Calculated properties

Calculations on a defect pair of substitutional B and substitutional O in cubic diamond (C) (ground-state structure at each charge state q) with HSE06 hybrid DFT yield a transition level above valence band (+1/0) of 1.32 eV, a pressure coefficient of the transition level's height above the valence band (+1/0) of 6 meV/GPa and a pressure coefficient of the transition level's depth below the conduction band (+1/0) of -1 meV/GPa. With HSE06 hybrid DFT, we obtain for a Bi-on-Al substitution in luzonite-type Ga0.75Al0.25As (atomically ordered alloy) (remark: spin-orbit coupling matters here, and is left out) a transition level above valence band (+2/+1) of 0.47 eV, a transition level below conduction band (+2/+1) of 1.21 eV, a transition level above valence band (+1/0) of 0.95 eV and a transition level below conduction band (+1/0) of 0.72 eV. Calculations on a Be-on-La substitution in rhombohedral LaAlO3 with DD-RSH-CAM (remark: r2SCAN misplaces the host's 4f levels; a charge may not be stable; the host's gap may be too wide; this method missed its lab check) yield a transition level above valence band (0/-1) of 1.45 eV and a transition level below conduction band (0/-1) of 4.97 eV. Calculations on Ni at an interstitial site in baddeleyite-type HfO2 (net magnetization 0 μB (q = +2), 1 μB (q = +1)) with r2SCAN meta-GGA (remark: this method missed its lab check) yield a transition level above valence band (+2/+1) of 2.07 eV and a transition level below conduction band (+2/+1) of 2.51 eV. With r2SCAN+rVV10 with HSE06 band edges, we obtain for a Bi-on-Mo substitution in 2H-MoTe2 (remark: spin-orbit coupling matters here, and is left out; a charge may not be stable; this method missed its lab check) a transition level above valence band (+1/0) of 0.40 eV, a transition level below conduction band (+1/0) of 0.79 eV, a transition level above valence band (0/-1) of 0.60 eV, a transition level below conduction band (0/-1) of 0.59 eV, a transition level above valence band (-1/-2) of 0.92 eV and a transition level below conduction band (-1/-2) of 0.27 eV. With r2SCAN+rVV10, we obtain for a single Ni atom adsorbed on a free-standing β-arsenene monolayer (remark: depends on the cell's size; such values missed their lab check) a transition level above valence band (+1/0) of -0.09 eV, a transition level below conduction band (+1/0) of 2.01 eV and a transition level relative to the vacuum level (+1/0) of -5.76 eV. Calculations on a defect pair of a Sc-on-Si substitution and a vanadium-on-Si substitution in 4H-SiC (kk configuration on Si sites, total magnetic moment 1 μ_B for q = +1 and 0 μ_B for q = 0, metastable configuration for q = 0) with HISS (remark: this method missed its lab check) yield a transition level above valence band (+1/0) of 0.32 eV and a transition level below conduction band (+1/0) of 3.36 eV. With DD-RSH-CAM, we obtain for interstitial Pt in zinc-blende BP (F-43m) (remark: a lower state may be missing; spin-orbit coupling matters here, and is left out; less sure for a partly filled d or f shell; this method missed its lab check) a transition level above valence band (+1/0) of 0.42 eV and a transition level below conduction band (+1/0) of 1.54 eV. Calculations on a Br-on-O substitution in tetragonal BaTiO3 (substitutional site 1b, coordination number 2 with Ti ligands, mean bond length at the site 2.05 Å) with HSE06 hybrid DFT (remark: the perfect host is probably unstable at 0 K; the host's gap is unsure; this method missed its lab check) yield a transition level above valence band (+1/0) of 3.20 eV and a transition level below conduction band (+1/0) of 0.15 eV. Calculations on Er on Hf's site in HfSiO4 (I41/amd) with r2SCAN with HSE06 band edges + a polaron self-interaction correction (remark: the host's gap may be too narrow; this method missed its lab check; 4f levels left out) yield a transition level above valence band (0/-1) of 0.88 eV and a transition level below conduction band (0/-1) of 6.36 eV. With r2SCAN+rVV10 with HSE06 band edges + a hydrogenic model with r2SCAN's band mass, we obtain for a C-on-Sb substitution in ordered AlSb0.5As0.5 (P-4m2, tetragonal) (atomically ordered alloy) (remark: spin-orbit coupling matters here, and is left out; this method missed its lab check) a transition level above valence band (0/-1) of 0.05 eV and a transition level below conduction band (0/-1) of 1.28 eV. Calculations on Fe at an interstitial site in α-Al2O3 (net magnetization 3 μB (q = +1), 2 μB (q = 0)) with DD-r2SCAN yield a transition level above valence band (+1/0) of 8.26 eV and a transition level below conduction band (+1/0) of 1.89 eV. With DD-RSH-CAM, we obtain for an Ir-on-Sc substitution in ordered Sc0.125Al0.875N (Cm, monoclinic) (atomically ordered alloy) (remark: spin-orbit coupling matters here, and is left out; less sure for a partly filled d or f shell; a charge may not be stable) a transition level above valence band (-2/-3) of 5.76 eV, a transition level below conduction band (-2/-3) of 0.24 eV, a transition level above valence band (-3/-4) of 5.91 eV and a transition level below conduction band (-3/-4) of 0.09 eV. With HSE06 hybrid DFT, we obtain for a Sc-on-Sb substitution in stibnite Sb2S3 (substitutional on Wyckoff letter c (multiplicity 4), sulfur coordination number 5, mean neighbour distance 2.70 Å) (remark: less sure for a partly filled d or f shell) a transition level above valence band (+2/0) of 0.48 eV, a transition level below conduction band (+2/0) of 1.35 eV, a transition level above valence band (0/-2) of 1.47 eV and a transition level below conduction band (0/-2) of 0.36 eV. Calculations on Ga on Al's site next to a vacancy of N in wurtzite AlN (P63mc) (net spin 1 μB at charge +2 and 0 μB at charge +1) with HSE06 hybrid DFT yield a transition level above valence band (+2/+1) of 0.85 eV and a transition level below conduction band (+2/+1) of 4.75 eV. With r2SCAN with HSE06 band edges, we obtain for a Pd-on-In substitution in ordered In0.125Al0.875N (Cm, monoclinic) (atomically ordered alloy) (remark: less sure for a partly filled d or f shell; the host's gap may be too narrow) a transition level above valence band (-1/-2) of 3.62 eV and a transition level below conduction band (-1/-2) of 0.91 eV. With HSE06 hybrid DFT, we obtain for a Ti-on-Al substitution in ordered AlSb0.125As0.875 (F-43m, cubic) (ordered alloy, 16e Wyckoff site, 4-fold As coordination, average bond length 2.48 Å) (remark: less sure for a partly filled d or f shell; this method missed its lab check) a transition level above valence band (+1/0) of 0.30 eV, a transition level below conduction band (+1/0) of 1.37 eV, a transition level above valence band (0/-1) of 1.37 eV and a transition level below conduction band (0/-1) of 0.29 eV. With r2SCAN meta-GGA, we obtain for a vanadium-on-Ga substitution in GaP (ground-state structure at each charge state q) (remark: not checked against measurements) a transition level above valence band (0/-1) of 1.48 eV, a pressure coefficient of the transition level's height above the valence band (0/-1) of 5 meV/GPa and a pressure coefficient of the transition level's depth below the conduction band (0/-1) of -24 meV/GPa. With HISS, we obtain for a N-on-O substitution in ordered Hf0.5Zr0.5O2 (Pc, monoclinic) (on the O site with 2 Hf + 2 Zr neighbours at a mean 2.19 Å, and after electron capture on the O site with 2 Hf + 2 Zr neighbours at a mean 2.19 Å, net spin 0 μB at charge +5 and 1 μB at charge +4, metastable at charge +4) (remark: it has rearranged away from the named sites; one charge is never the lowest (negative U); an unsure charge correction; a lower structure may be missing; this method missed its lab check) a transition level above valence band (+5/+4) of 4.54 eV and a transition level below conduction band (+5/+4) of 1.95 eV. Calculations on a Rh-on-Al substitution in ordered AlSb0.75As0.25 (P-43m, cubic) (atomically ordered alloy) with HSE06 hybrid DFT (remark: spin-orbit coupling matters here, and is left out; less sure for a partly filled d or f shell; a lower state may be missing) yield a transition level above valence band (+1/0) of 0.31 eV, a transition level below conduction band (+1/0) of 1.11 eV, a transition level above valence band (0/-1) of 0.93 eV and a transition level below conduction band (0/-1) of 0.50 eV. Calculations on a Nb-on-Ge substitution in ordered GeSe0.75S0.25 (P-1, triclinic) (at the 2i position of the ordered alloy, a site surrounded by 1 S and 2 Se atoms at 2.53 Å on average) with r2SCAN+rVV10 with HSE06 band edges (remark: less sure for a partly filled d or f shell; a charge may not be stable) yield a transition level above valence band (+2/+1) of 0.09 eV, a transition level below conduction band (+2/+1) of 1.36 eV, a transition level above valence band (0/-1) of 1.12 eV, a transition level below conduction band (0/-1) of 0.33 eV, a transition level above valence band (-1/-2) of 1.36 eV and a transition level below conduction band (-1/-2) of 0.10 eV. With G0W0 from r2SCAN + r2SCAN relaxation energies, we obtain for Ru at an interstitial site in antiferroelectric PbZrO3 (remark: a lower state may be missing; less sure for a partly filled d or f shell; a charge may not be stable; the host's gap is unsure; not converged with the cell's size; not checked against measurements) a transition level above valence band (-2/-4) of 3.86 eV. With r2SCAN meta-GGA, we obtain for a S-on-O substitution in beta-Ga2O3 (C2/m, monoclinic) (oxygen site having 3 gallium neighbours, mean distance 1.91 Å, excess of spin-up over spin-down worth 0 μB at charge +2 and 1 μB at charge +1) (remark: one charge is never the lowest (negative U); this method missed its lab check) a transition level above valence band (+2/+1) of 0.90 eV and a transition level below conduction band (+2/+1) of 2.12 eV. With HSE06 hybrid DFT, we obtain for a Rh-on-Si substitution in ZrSiO4 (I41/amd, tetragonal) (remark: less sure for a partly filled d or f shell; the host's gap may be too narrow) a transition level above valence band (+2/+1) of 0.53 eV, a transition level below conduction band (+2/+1) of 5.93 eV, a transition level above valence band (+1/0) of 1.71 eV, a transition level below conduction band (+1/0) of 4.75 eV, a transition level above valence band (0/-1) of 3.13 eV and a transition level below conduction band (0/-1) of 3.32 eV.